Computed values

When Sc₂LaCu (P4mm) is calculated with r2SCAN meta-GGA, the mass per unit volume is 5.003 g/cm³, the mean NN distance is 2.977 Å, the unit cell dimension a is 3.405 Å and the mean first-shell distance at the Sc site is 3.274 Å.

When Sr₆STeSe₄ (C2/m) is calculated with r2SCAN meta-GGA, the mass per unit volume is 4.410 g/cm³, the mean NN distance is 3.092 Å, the unit cell dimension a is 7.731 Å, the cell parameter along the b axis is 13.39 Å, the c-axis length is 7.720 Å and the conventional-cell β is 109.3 °.

When Ga₃SbNAs₃ (Amm2) is calculated with r2SCAN meta-GGA, the mass per unit volume is 5.538 g/cm³, the mean NN distance is 2.285 Å, the unit cell dimension a is 3.873 Å, the cell parameter along the b axis is 7.798 Å, the c-axis length is 11.31 Å and the average Sb-site bond length (4 nearest neighbors) is 2.667 Å.

In the lab, Sc2Se3 (Sc2S3 type, orthorhombic, Fddd) shows a density of 4.55 g/cm³ (298 K). When Sc₂Se₃ (C2/m) is calculated with HSE06 hybrid DFT, the mass per unit volume is 4.466 g/cm³, the mean NN distance is 2.638 Å, the unit cell dimension a is 14.35 Å, the cell parameter along the b axis is 3.868 Å, the c-axis length is 9.070 Å and the conventional-cell β is 105.1 °.

When Sr4BrCl3I4 (P1) is calculated with rVV10, the mass per unit volume is 3.693 g/cm³, the mean NN distance is 3.043 Å, the unit cell dimension a is 7.393 Å, the cell parameter along the b axis is 8.357 Å, the c-axis length is 9.177 Å and the mean separation ⟨d⟩ between bromine and its 3 closest neighbors is 3.047 Å.

We ran r2SCAN meta-GGA on Ca₂CuIn (P4/mmm) and found that its mass per unit volume is 4.259 g/cm³, its mean NN distance is 3.150 Å, its unit cell dimension a is 3.574 Å, its c-axis length is 7.892 Å and its average Cu-site bond length (8 nearest neighbors) is 3.090 Å.

We ran r2SCAN meta-GGA on HfV₂C₂ (Immm) and found that its mass per unit volume is 8.400 g/cm³, its mean NN distance is 2.062 Å, its unit cell dimension a is 3.092 Å, its cell parameter along the b axis is 3.993 Å, its c-axis length is 9.747 Å and its average Hf-site bond length (4 nearest neighbors) is 2.261 Å.

When Ti₃Ni₂Ag₃ (P-62m) is calculated with r2SCAN meta-GGA, the mass per unit volume is 7.948 g/cm³, the mean NN distance is 2.599 Å, the unit cell dimension a is 6.891 Å, the c-axis length is 2.970 Å and the average Ag-site bond length (12 nearest neighbors) is 2.856 Å.

When In₂HfO₅ (Cmcm) is calculated with r2SCAN meta-GGA, the mass per unit volume is 7.094 g/cm³, the mean NN distance is 2.059 Å, the unit cell dimension a is 3.955 Å, the cell parameter along the b axis is 10.76 Å, the c-axis length is 10.74 Å and the average Hf-site bond length (6 nearest neighbors) is 2.103 Å.

When Mn2Fe2PdPt (P2/m) is calculated with r2SCAN meta-GGA (remark: not the ground state; doubtful: two programs disagree under PBEsol), the mass per unit volume is 10.24 g/cm³, the mean NN distance is 2.611 Å and the conventional-cell β is 90.93 °.

When Sb₃Al₂N₅ (I-4m2) is calculated with r2SCAN meta-GGA, the mass per unit volume is 5.513 g/cm³, the mean NN distance is 1.993 Å, the unit cell dimension a is 3.193 Å, the c-axis length is 28.91 Å and the average Sb-site bond length (4 nearest neighbors) is 2.370 Å.

We ran DFT (PBEsol) on LuCoF₆ (R-3) and found that its mass per unit volume is 4.671 g/cm³, its mean NN distance is 1.939 Å, its unit cell dimension a is 5.533 Å, its c-axis length is 13.99 Å and its average Co-site bond length (6 nearest neighbors) is 1.913 Å.

We ran HSE06 hybrid DFT on Mg₂PtO₄ (Cmmm) and found that its mass per unit volume is 6.619 g/cm³, its mean NN distance is 2.045 Å, its unit cell dimension a is 5.965 Å, its cell parameter along the b axis is 8.521 Å, its c-axis length is 3.037 Å and its average Mg-site bond length (6 nearest neighbors) is 2.134 Å.

When Mg₂NiGa₃ (Pmm2) is calculated with r2SCAN meta-GGA, the mass per unit volume is 5.292 g/cm³, the mean NN distance is 2.526 Å, the unit cell dimension a is 3.170 Å, the cell parameter along the b axis is 4.205 Å, the c-axis length is 7.451 Å and the average Ni-site bond length (11 nearest neighbors) is 2.764 Å.

We ran r2SCAN meta-GGA on ordered ZrCu₂Si₁.₅Ge₀.₅ (Amm2) and found that its mass per unit volume is 6.782 g/cm³, its mean NN distance is 2.430 Å, its unit cell dimension a is 5.326 Å, its cell parameter along the b axis is 5.324 Å, its c-axis length is 10.25 Å and its mean separation ⟨d⟩ between silicon and its 5 closest neighbors is 2.328 Å.

We ran r2SCAN meta-GGA on YNiCuSi₂ (I-4m2) and found that its mass per unit volume is 5.858 g/cm³, its mean NN distance is 2.471 Å, its unit cell dimension a is 3.958 Å, its c-axis length is 9.676 Å and its average Y-site bond length (16 nearest neighbors) is 3.084 Å.